First-principles data

Task: estimate the DFT (PBEsol) result for Rh5Ge3(100) (Pbam, #55) (thickness t = 8.1 Å).
Answer: near-Fermi-level density of states (DOS, window half-width ≈ 0.2 eV) 0.752 states/eV per atom

Task: estimate the DFT-LDA result for Ag5Se2S (Imm2).
Answer: near-Fermi-level density of states (DOS, window half-width ≈ 0.2 eV) 0.494 states/eV per atom